First-principles data

monoclinic ZrO2, interstitial oxygen complexed with chlorine at the oxygen position, charge state -2, total spin 1/2, O site with CN = 3 (avg. O–Zr 2.09 Å), point group ≈ C1 by r²SCAN on HSE06 geometries => total spin-up minus spin-down population of the Cl atoms 0.01 electrons, total spin-up minus spin-down population of the O atoms 0.27 electrons, total spin-up minus spin-down population of the Zr atoms 0.71 electrons